DFT results

compound, case, theory, remark, result, experiment
gas-phase reaction Sn(Me-amd)2 → Sn(Me-amd) + Me-amd, "Me-amd: N,N'-dimethylacetamidinato", PBE0-D3(BJ), -, shortest Sn–N bond distance to the departing ligand in the reactant 2.186 Å; largest Sn-N separation between the centre and the leaving ligand in the reactant 2.365 Å; total WMBO to the leaving ligand 0.95; QTAIM charge of the leaving ligand in the reactant -0.61 e; electronic dissociation energy to unrelaxed fragments 334 kJ/mol, -
(0001)-oriented wurtzite AlN between short-circuited titanium-terminated TiN(111) electrodes, "single-domain film of 10 cation layers, sharp interfaces, rocksalt TiN electrodes strained to the film lattice", PBEsol on r2SCAN+rVV10 geometries, not checked against measurements; sensitive to spin, electric field across the film thickness (negative when opposing the polarisation) 1.4 MV/cm, -
amorphous Si₃N₄ with 4.3×10¹⁴ cm⁻² NH₂ and 4.3×10¹⁴ cm⁻² NH, "reaction RuCpEt(CO)2 → Ru(C5H5)Et(CO)* + CO (RuCpEt(CO)2 = dicarbonyl(cyclopentadienyl)(ethyl)ruthenium), 1.16 nm² supercell, gas pressure 10 Pa", transition-state theory on ωB97M-V//r2SCAN+rVV10, "r2SCAN+rVV10 missed its lab check on sticking probabilities; an approximate top, which may be no true saddle; its edge-sharing tetrahedra may be unusually reactive; one patch of a glass that a learned potential made; the slab has a lower form; with estimated vibrations", log10 of the forward rate constant from the adsorbed state (s⁻¹) at 250 °C -6.0, -
Si, interstitial carbon atom (Cᵢ), DD-RSH-CAM, a lower state may be missing; this method missed its lab check, (+/0) level relative to the valence band maximum 0.38 eV; (+/0) level's depth below the conduction band minimum 0.71 eV, "Si (Fd-3m): defect level above the valence band 0.28 eV (for C, donor, interstitial carbon (split-interstitial)), defect level below the conduction band 0.9 eV (for C, donor (+/0), interstitial)"
AlH(CH₃)₂* + RhCl₃* → AlH(CH₃)₂Cl* + RhCl₂* step on the (110) surface of RhAl with mixed Al/Rh termination, -, rev-vdW-DF2, "this method missed its lab check; a bond is so stretched that an adsorbate may be little more than its pieces; the saddle is only one stage's, and another may be higher; DFT didn't follow the whole path", activation barrier from reactants adsorbed at infinite separation 0.14 eV, -
a shorted capacitor of polar (Pca21) Hf0.5Zr0.5O2 (001) on W(110) and under Mo(110), "8 cation planes thick, ordered alloy, bcc W and bcc Mo strained to fit the film, abrupt single-domain model, polarization counted from cubic fluorite, at the bottom electrode", RPBE on r2SCAN+rVV10 geometries, the same calculation in r2SCAN+rVV10 missed its lab check; sensitive to the k-mesh; includes any change in the interface's bonding, ferroelectric modulation of the electron barrier height (polarisation away from minus towards the electrode) -0.30 eV, -
the reaction CO2* → CO* + O* on Rh(111) precovered with 6.0 O per nm², 1.01 nm² cell, optB88-vdW//rev-vdW-DF2, "the same calculation in rev-vdW-DF2 missed its lab check on clean surfaces' barriers; the barrier may be too high, as the path starts above the reactants' lowest state", "forward activation barrier from the adsorbed reactant 1.39 eV; reverse activation barrier from the separately adsorbed products 1.41 eV; apparent activation barrier, referenced to the gas-phase reactant 1.04 eV; transition-state destabilisation relative to the clean surface, both energies referenced to the gas (positive = less stable) 0.74 eV", -
m-HfO₂, "magnesium substitutional on hafnium (Mg_Hf), total spin moment of 1 μB in the -1 charge state and 0 μB in the -2 charge state", HSE, one charge is never the lowest (negative U); such values missed their lab check, "ħω_eff, charge state q = -1, along the -1/-2 configuration coordinate 29 meV; Franck–Condon energy E_FC in final charge state -2, from the ground-state geometry of initial charge state -1 1.40 eV; electron–phonon coupling strength (Huang–Rhys factor) in charge state -2, from the geometry of charge state -1 38; ħω_eff, charge state q = -2, along the -1/-2 configuration coordinate 33 meV; emission linewidth at 0 K for electron capture by the -1 charge state 0.56 eV", -